{"formula": "(010) monoclinic NiRh₄Zn surface", "sg": "C2/m", "case": "15.7 Å thick layer", "xc": "DFT (r2SCAN)", "mean density of states in a window of roughly ±0.2 eV centred on E_F [states/eV per atom]": 1.505}
{"formula": "(001) tetragonal BiLa₂Te surface", "sg": "I4₁/amd", "case": "9.7 Å thick layer", "xc": "r2SCAN+SOC", "remark": "doubtful", "work function [eV]": 3.01}